First-principles data

Q: What does r2SCAN+rVV10 give for an atomically thin sheet of PtVS4 in C2/m, #12 (1 layer)?
A: The formation energy is -0.71 eV/atom.

Task: estimate the r²SCAN result for Re incorporated on the In sublattice in InSb in P3m1, #156 (1 in 18) (remark: doubtful: the moment doesn't fit the electron count, so bands are partly filled on this k-mesh).
Answer: net spin moment of the cell 0.750 μB and largest spin moment on one atom 0.437 μB

Q: What does PBEsol+DMFT give for a neutral Mn vacancy in SnMnCuSe4 in Imma, #74 (28-atom cell)?
A: The largest lasting moment of a d shell in the paramagnet is 3.997 μB and the largest instantaneous moment of a d shell is 4.110 μB.

Q: What does BLYP give for Mo substituting for Fe in CaRuFeSi2 in I-4m2 (1 in 5)?
A: The density of states within about 0.4 eV of the Fermi level is 0.767 states/eV per atom.

Q: What does optPBE-vdW give for a (010)-oriented Nb2Mg2O7 surface in C2/m, #12 (13.1 Å film)?
A: The calculated smallest direct gap is 3.713 eV.

Q: What does r2SCAN+rVV10 give for Ni incorporated on the Ge sublattice in phenacite-type Ge3N4 (4.17% Ni)?
A: The net spin moment of the cell is 4 μB and the largest spin moment on one atom is 1.851 μB.

Q: What does PET-MAD-S 1.6 (machine-learned potential) give for a (100)-oriented WHfS4 surface in P2_1, #4 (5.6 Å film)?
A: The surface energy is 0.01 J/m2.

Q: What does AM05 give for the (010) surface of Ta3W2Mo in Cmmm (20.3 Å film) (remark: doubtful: it includes the strain energy of another functional's geometry)?
A: The surface energy is 3.25 J/m2.